polar orthorhombic (Pca21) Hf0.5Zr0.5O2 with Sc on 3.12% of the cation sites and P on 3.12% of the cation sites, unstressed, disorder represented by a single Hf15Zr15ScPO64 quasirandom cell / HSE06 on r2SCAN+rVV10 geometries (remark: not checked against measurements) / calculated band gap (counting any defect levels) 5.50 eV
tantalum nitride [P-6m2], Pt diffusing by the vacancy mechanism, substituting for N, as a complex with a vacant N site / RPBE on r2SCAN geometries (remark: not checked against measurements; an upper bound; activation energies built on it missed their lab check) / migration barrier within the (001) plane 4.00 eV / upper bound on the barrier to 3D long-range migration, E_m 4.05 eV / energy of the highest solute–vacancy exchange transition state above the lowest-energy solute–vacancy pair 1.14 eV
Ru at the coincidence interface of Ir(111) with cubic (3C) SiC(111) terminated by Si, A = 0.77 nm² per solute, coincidence lattice of 4:3 surface meshes, azimuthal rotation 30°, SiC strained by 1.9% and 1.9% / DFT (r2SCAN) (remark: not checked against measurements; an idealized interface, with no sites tried inside the SiC; the conductor would break within itself first; includes a transfer of charge that parted faces wouldn't have) / solute segregation energy to the free SiC fracture surface relative to a substitutional site in bulk Ir (negative if bound) 0.39 eV
SiHCl3(ads) → SiCl3(ads) + H(ads) over Cp-precovered (1.9 per nm²) Ni/Si-terminated NiSi(111), lateral cell area: 1.54 nm² / rev-vdW-DF2 (remark: the saddle is mainly another motion than the bond's breaking) / Si–H distance in the transition state, breaking bond 1.55 Å / abs(ν_imag) at the TS, rigid slab 79 1/cm / Bader charge on the adsorbate in the transition state (net) -0.13 e / zero-point energy correction to the forward activation energy -0.02 eV
boron arsenide [F-43m], uniaxial tension along [100] superimposed on a constant hydrostatic tensile stress of 2 GPa, other stress components relaxed, stress and strain relative to the hydrostatic state / HSE06 on r2SCAN geometries (remark: on a coarse k-mesh that may miss the band edges) / band-gap energy at the highest point of the r2SCAN stress–strain curve 0.00 eV
SiO2/Si(001) stack, added As atom (bonded to 3 Si at 2.39 to 2.42 Å; 0.5 Å into the Si from the interface) at a Si dangling bond (backed by three Si, a model of the Pb1 centre) with As in place of the Si (charge 0; 0.5 Å into the Si from the interface) in a stack / r2SCAN ΔSCF on HSE06 geometries (remark: atoms' shifts narrowly missed their lab check; one small model of the interface) / difference of the As 3d binding energy from that of gaseous AsH3 (the solid's counted from the valence band maximum of Si, and the gas's from the vacuum level) -8.06 eV
fluorinated monoclinic HfO2(-111), with 18.3 F per nm², one impact of a neutral 75 eV Ar atom, incident along the normal, aimed at a point 0.1 Å from the middle of the widest gap between the top atoms, on a line that passes 1.73 Å from F 1.0 Å above the top and 1.85 Å from F 0.3 Å above the top, slab at 0 K / r2SCAN molecular dynamics (remark: an atom too slow to escape was removed all the same; one trajectory, not a mean) / E_kin of the remaining atoms at the final time step (517 fs) 9.33 eV / change in potential energy ΔU at the end of the trajectory, t = 517 fs 20.80 eV / total energy absorbed by the damping that represents the bulk at the final time of 517 fs 27.09 eV
zinc-blende ZnSe, vacant Se site, charge 0, atom: Zn with 3 Se at 2.38 Å, 3.0 Å from the defect / HSE06 ΔSCF on r2SCAN geometries (remark: such values missed their lab check, which had only other elements) / ΔBE(Zn 2p) vs. defect-free bulk 0.59 eV
free-standing 1T-SnSe2 monolayer with As at the Se site / hybrid DFT (HSE06) (remark: such sites, shapes and spins missed their lab check) / total spin magnetization for charge state 0 1 Bohr magnetons / shortest As–Sn interatomic distance at charge 0 2.67 Å / Bader charge of the As atom in charge state 0 -0.38 e / total spin magnetization for charge state -1 0.0 Bohr magnetons / shortest As–Sn interatomic distance at charge -1 2.66 Å / Bader charge of the As atom in charge state -1 -0.47 e
nitrided SiO2 on the (0001) and (000-1) faces of 4H-SiC, interstitial H (charge +1; at the interface at the C face (000-1) of 4H-SiC; nearest its centre are H at 0.0 Å, N at 1.0 Å and O at 2.0 Å) in a stack / PBEsol on HSE06 geometries (remark: atoms' shifts narrowly missed their lab check; one small model of the interface) / change in initial-state N 1s binding energy caused by the defect at one atom 1.0 Å from its centre 2.20 eV / change in initial-state O 1s binding energy caused by the defect at one atom 2.0 Å from its centre 0.84 eV / change in initial-state O 1s binding energy caused by the defect at one atom 2.3 Å from its centre 0.68 eV / change in initial-state Si 2p binding energy caused by the defect at one atom 2.3 Å from its centre 0.74 eV / defect-induced ΔE_B(Si 2p) (initial state, one atom 2.4 Å from the defect center, lower of 2 distinct values there) 0.67 eV / defect-induced initial-state Si 2p binding-energy shift for one atom 2.4 Å from the defect center (higher-valued of 2 site types at that distance) 0.78 eV
clean rhodium (111) surface, ordered monolayer of the alkyne C10H18 (R-C≡CH → RCC* + ½ H2, R = octyl), 5.36 × 10¹⁴ molecules/cm², 1 per cell / rev-vdW-DF2 (remark: this kind of calculation missed its lab check) / monolayer height, measured from the uncoated surface's highest atom to the molecules' highest atom with H omitted 12.0 Å
one Br atom on freestanding h-BN monolayer with a 4-atom nanopore (one N and its 3 nearest neighbours missing) / HSE06-D3(BJ) on r2SCAN+rVV10 geometries (remark: barely checked against measurements) / energy required to remove the atom from its most stable site to the free-atom state 3.26 eV
In-Ga-Zn oxide (amorphous, 1:4:1 metal atomic ratio), O atom (neighbours Ga at 1.80 Å (which has 4 O), Zn at 1.89 Å (4 O), In at 2.19 Å (6 O); 3.69 Å from the defect) at interstitial H (charge -1; as H on metal; nearest metals Zn at 1.7 Å, In at 1.8 Å, Ga at 2.8 Å, Ga at 2.9 Å and Ga at 3.4 Å) / DFT (r2SCAN) (remark: such values missed their lab check; a learned potential made the glass; usually not the lowest form at this charge) / ¹⁷O NMR quadrupolar coupling parameter C_Q 5.80 MHz / EFG asymmetry parameter η 0.60
Au [Fm-3m], Be on Au's site at the coherent twin boundary on (111), relative to its site in the bulk / r2SCAN (VASP) (remark: not checked against measurements; a lower structure may be missing) / site energy ΔE in a hexagonal (ABA) stacking environment, 0.0 Å from the central plane of the planar defect 0.009 eV / site energy at 2.4 Å from the fault center (cubic stacking) 0.000 eV / site energy at 4.8 Å from the fault center (cubic stacking) -0.006 eV
tin-doped 2H-MoSe2 (P63/mmc) at a doping level of 6.7×10²⁰ atoms/cm³ (4.17% Mo-site substitution), layered bulk, neutral dopants in a periodic supercell, undoped r2SCAN+rVV10 lattice parameters, without SOC / r2SCAN on r2SCAN+rVV10 geometries (remark: not checked against measurements) / shift on doping of the fourth-lowest level into which the conduction band edge splits (majority spin) 0.178 eV / spectral weight of the fourth-lowest level into which the conduction band edge splits (majority spin) 17 %
β-gallium oxide, substitutional Zr impurity at the Ga site next to a substitutional Li impurity at the Ga site, charge +1, spin 1, on the Ga site with 4 O at a mean 1.84 Å and the Ga site with 6 O at a mean 2.00 Å, about C1 symmetry, nucleus: O with 2 Ga at 1.89 to 2.01 Å and 1 Li at 1.92 Å, 2.99 Å from the atom with the most spin / PBEsol on HSE06 geometries / ¹⁷O hyperfine coupling (A_xx + A_yy + A_zz)/3 -15.3 MHz / axial component of the ¹⁷O hyperfine tensor, (A∥ − A_iso)/2 -47.6 MHz / quadrupolar coupling constant χ of oxygen-17 -7.92 MHz / local spin population from Voronoi analysis 0.638 electrons
H_O-doped rutile-type GeO2 (P42/mnm) at 2.08% O-site occupancy (1.5×10^21 cm^-3), non-SOC calculation, ordered array of neutral impurities, host at its undoped r2SCAN lattice constants / HSE06 on r2SCAN geometries (remark: this method missed its lab check) / calculated E_g(charged) − E_g(neutral) for the undoped host with as many extra electrons in jellium -0.132 eV / blue shift of the absorption edge of the undoped host at the same electron concentration in jellium 1.462 eV / optical effective mass of the undoped host with the same number of electrons added in a jellium background 0.455 m_0 / Drude plasma frequency of the pristine host with the same electron concentration and a uniform compensating background 2.13 eV
EtSH adsorbed on hydroxylated MgO(111), with 13.1 bridging OH per nm², molecular adsorbate, areal density 1.09 nm⁻² / RPBE-D3//r2SCAN+rVV10 (remark: not checked against measurements) / adsorption energy, negative when adsorption is favourable -0.55 eV
self-trapped holes (a peroxide at charge +2) in amorphous Ga-Zn oxide (Ga:Zn = 1:5), on atoms up to a few Å from an O site at the VB top, whose original bonds measured 1.89 Å to Ga and 2.02, 2.08 and 2.16 Å to Zn / HSE06 (relaxed in HSE06) (remark: a learned potential made the glass; not checked against measurements, and a related check on crystals missed; one site in one model; includes a lasting rearrangement of the glass; a lower form of another sort isn't counted) / correlation energy U including structural relaxation -1.75 eV
zinc-blende aluminum phosphide, H interstitial defect, in the q = -1 charge state / hybrid DFT (HSE06) / d_H–Al (2 nearest Al) 1.95 Å / interatomic distance r(H–Al) to the 3rd through 4th closest Al atoms 2.40 Å / nearest-neighbor H–P distance 2.71 Å / 2nd to 5th shortest H–P interatomic distance 2.80 Å / distance between H and its 6th closest P neighbour 2.92 Å
molybdenum phosphide [P-6m2], substitutional Ga impurity at the Mo site, Δμ_i ≤ 0 and vacancy E_f ≥ 0 as the only bounds on the rich limits, no limits from other compounds / RPBE on r2SCAN geometries (remark: not checked against measurements) / Ga impurity formation energy in the Mo-rich limit, referenced to bulk Ga 3.38 eV / Ga impurity formation energy in the P-rich limit, referenced to bulk Ga 2.13 eV
tantalum [Im-3m], Hf substitutional / PBEsol on r2SCAN geometries (remark: not checked against measurements) / Hf defect formation energy (reference: elemental bulk Hf) 0.41 eV
the transition state for diffusion of O into the Si-terminated C49-TiSi2(021) surface, axes a < c < b, the most weakly bound atom of an adsorbed layer of 9.8 O atoms/nm² (8 per cell), with the others left on the surface, between its most stable site up to 2.37 Å deep and that 2.37 to 4.73 Å deep / rev-vdW-DF2 (remark: the real surface would probably be partly covered by its own adatoms; the layer reconstructs the surface, and other reconstructions may be lower; a whole plane shifted sideways, so it may depend on the slab's size) / lower of the two O vibrational frequencies perpendicular to the path (host atoms fixed) 358 1/cm / O vibrational frequency (higher of two transverse modes, frozen lattice) 607 1/cm
a free-standing (111) film of 6 cation layers cut from cubic (fluorite, Fm-3m) CeO2, 1×2 cell, bare, doped with 2 La for Ce and 1 O vacancy per 102 Å² cell, dopants in the second cation layer / r2SCAN+rVV10 (remark: this method missed its lab check) / segregation energy relative to the film center (negative if favorable) -0.196 eV per La